DFT results

* HfF4 bulk phase (C2/c), etch reaction HfF4(s) + 4 H2O(g) → Hf(OH)4(g) + 4 HF(g): RPBE//r2SCAN+rVV10 (remark: only r2SCAN+rVV10 has a lab check's verdict) total reaction energy per atom removed 2.87 eV
* surface-fluorinated monoclinic ZrO2(-111) (F coverage: 18.0 atoms/nm²), reaction Zr* + 4 F* + 3 NH3(g) → Zr vacancy + ZrF(NH2)3(g) + 3 HF(g) at a top Zr atom (originally bonded to 6 F; already out on the surface, 6.4 Å from its lattice site), for a reconstructed variant of the surface, lateral cell area 1.33 nm²: RPBE//r2SCAN+rVV10 (remark: r2SCAN+rVV10 missed its lab check on which materials etch; the surface has many rebuilt forms, and lower ones may exist; the surface is metastable, as it has a lower form) total reaction energy per atom removed 4.76 eV
* bulk SnF4 (I4/mmm), etch reaction SnF4(s) + 4 HI(g) → SnI4(g) + 4 HF(g): HSE06-D3(BJ)//r2SCAN+rVV10 (remark: only r2SCAN+rVV10 has a lab check's verdict) total reaction energy per atom removed -1.39 eV
* CdF2 bulk phase (Fm-3m), etch reaction CdF2(s) + 2 HCOOH(g) → Cd(HCOO)2(g) + 2 HF(g): ωB97M-V//r2SCAN+rVV10 (remark: only r2SCAN+rVV10 has a lab check's verdict) total reaction energy per atom removed 2.37 eV
* GaF3 bulk phase (R-3c), etch reaction GaF3(s) + 2 iPrOH(g) → GaF(OiPr)2(g) + 2 HF(g): rev-vdW-DF2//r2SCAN+rVV10 (remark: only r2SCAN+rVV10 has a lab check's verdict) total reaction energy per atom removed 2.54 eV
* bulk Y2O3 (Ia-3), etch reaction 1/2 Y2O3(s) + 3 Hacnac(g) → Y(acnac)3(g) + 1.5 H2O(g) (acnac = 4-iminopent-2-en-2-olate): RPBE//r2SCAN+rVV10 (remark: only r2SCAN+rVV10 has a lab check's verdict) total reaction energy per atom removed 0.40 eV
* CuCl bulk phase (F-43m), etch reaction CuCl(s) + Hacnac(g) → Cu(acnac)(g) + HCl(g) (acnac = 4-iminopent-2-en-2-olate): r2SCAN+rVV10 total reaction energy per atom removed 2.59 eV
* NiF2(110) slab, reaction Ni* + 2 F* + 2 Hhfac(g) → Ni vacancy + Ni(hfac)2(g) + 2 HF(g) at a top Ni atom (originally bonded to 5 F), lateral cell area of 1.20 nm²: HSE06-D3(BJ)//r2SCAN+rVV10 (remark: r2SCAN+rVV10 missed its lab check on which materials etch; a structure isn't fully relaxed; another spin state is close in energy) total reaction energy per atom removed 3.47 eV